With optB88-vdW, we obtain for AlB₃N₄ [Imm2, no. 44] a volume of 11 Å³/atom.

Calculations on RuNb₂N₃ [P3̄m1, no. 164] with PBE yield a volume of 10 Å³/atom.

With PBEsol, we obtain for a sheet of HfTiSe3Te a mean distance to the nearest neighbour of 2.601 Å, a height between the outermost atoms of 3.365 Å, a lattice constant a of 3.618 Å, a lattice constant b of 6.331 Å and a mean distance from the Ti site to its 6 nearest neighbours of 2.630 Å.

With vdW-DF-cx, we obtain for Nb₂CN [P4/mmm, no. 123] (remark: doubtful: it includes the strain energy of another functional's geometry) an energy relative to the R-3m order of 30.93 meV/atom.

Calculations on Ti3GeO8 [P2] with PBEsol yield a formation energy of -2.8 eV/atom.

Calculations on AlN (uniaxial strain ∥ [112̄0]: +2%, transverse dimensions constant) with LDA yield a lowest optical phonon at the zone centre (negative if imaginary) of 238.4 cm⁻¹.

With MACE-MPA-0 (machine-learned potential), we obtain for InGa₃N₃As [Amm2, no. 38] (remark: without LO-TO splitting) a highest zone-center phonon frequency of 500 cm-1.

With LDA, we obtain for PbCdSeTe [R3m, no. 160] a formation energy of -0.4 eV/atom.

With RPBE, we obtain for rhombohedral GeTe a bulk modulus of 24 GPa. In the lab, it shows a bulk modulus of 49.9 GPa.

Calculations on NiAu2InSn [P3m1] with PET-OMat-S (machine-learned potential) yield a lowest optical phonon at the zone centre (negative if imaginary) of 34.83 cm⁻¹.

Calculations on TiGe₂ [I4/mmm, no. 139] with PW91 (remark: doubtful: it includes the strain energy of another functional's geometry) yield an energy relative to the Fddd structure of 168.0 meV/atom.

Calculations on CoAg [P6̄m2, no. 187] with r2SCAN (remark: doubtful: it includes the strain energy of another functional's geometry) yield a formation energy of 0.4 eV/atom.

With PBEsol, we obtain for ferroelectric LiTaO₃ ((0001)-plane biaxial strain: +1.5%) an energy relative to the unstrained cell of 2.921 meV/atom and a mean in-plane stress, positive in tension of 3.310 GPa.

With PBE, we obtain for BaLa₂Zr [P6̄m2, no. 187] (remark: doubtful) a mean Fermi velocity of 2.413 10⁵ m/s.

Calculations on Si2N2O [Cmc21] (+1% uniaxial strain along [100]) with PBE yield a longest distance from O to its first shell of neighbours of 1.644 Å and a mean transverse strain of -0.232 %.

With PBE, we obtain for Cu2ZnSnS4 [I-42m] (-0.8% biaxial strain in the (001) plane) a calculated band gap of 0.0 eV.

Calculations on Zr₂CSn MAX phase [P6₃/mmc, no. 194] ((0001)-plane biaxial strain: +1.5%) with PBEsol yield a volume of 18 Å³/atom.

Calculations on hexagonal diamond (C) with LDA (VWN) yield a hole mass (harmonic mean over directions) of 0.463 m_e. In the lab, C (diamond, Fd-3m) shows a hole mass of 0.75 m_e (298 K).

With RPBE, we obtain for Ba₂ZrTiO₆ [P4/mmm, no. 123] (P4mm before relaxation) a calculated smallest direct gap of 2.074 eV.

Calculations on a sheet of CrTaSe4 (+1.6% uniaxial strain along a shortest lattice vector) with PBE yield a calculated band gap of 0.0 eV.

With r²SCAN+rVV10, we obtain for BVGe₂ [R3m, no. 160] (remark: not the ground state) a net magnetic moment of 0.9 μB/atom.

Calculations on Rb3TaNb2O9 [Cm] with MACE-MPA-0 (machine-learned potential) (remark: doubtful) yield a lowest optical phonon at the zone centre (negative if imaginary) of 82.63 cm⁻¹.

With PBE+D3(BJ), we obtain for VReS4 [P-3m1] (+1% biaxial strain in the (0001) plane) a volume of 17 Å³/atom.

Calculations on Hf₃Nb₂C₅ [R3̄m, no. 166] ((0001) plane strained biaxially by +2.4%, remaining dimensions unchanged) with LDA yield a mean distance to the nearest neighbour of 2.288 Å, a shortest distance from Nb to its first shell of neighbours of 2.258 Å and a longest distance from Nb to its first shell of neighbours of 2.281 Å.

Calculations on ScGa2BN4 [Pm] with optB88-vdW yield a hole mass (harmonic mean over directions) of 0.462 m_e.

Calculations on CrVSe₄ [Imma, no. 74] (pressure: 2 GPa) with PBE yield a lattice constant a of 6.753 Å, a lattice constant b of 7.240 Å, a lattice constant c of 9.712 Å, a density of 5.859 g/cm³ and a mean distance to the nearest neighbour of 2.484 Å.

With r2SCAN, we obtain for Ca₃Sn₂O₇ [Cmcm, no. 63] a density of 4.920 g/cm³, a mean distance to the nearest neighbour of 2.106 Å, a lattice constant a of 19.75 Å, a lattice constant b of 5.697 Å, a lattice constant c of 5.635 Å and a mean distance from the Ca site to its first shell of neighbours of 2.585 Å.

Calculations on Pb3SSe2 [C2/m] (+2.4% biaxial strain in the (001) plane) with LDA yield an energy relative to the unstrained cell of 7.827 meV/atom and a mean in-plane stress, positive in tension of 1.954 GPa.

Calculations on Zn₂SeTe [R3m, no. 160] with PBEsol yield a volume of 25 Å³/atom.

With vdW-DF2, we obtain for Si₂GeO₆ [C2, no. 5] ((001)-plane biaxial strain: -1%) a calculated smallest direct gap of 4.118 eV.

With PBEsol, we obtain for CsFeS₂ [Immm, no. 71] (uniaxial strain ∥ [010]: +1.5%, transverse dimensions constant) a net magnetic moment of 0.0 μB/atom.

Calculations on L11 PtCu [R3̄m, no. 166] with PBEsol yield a volume of 13 Å³/atom.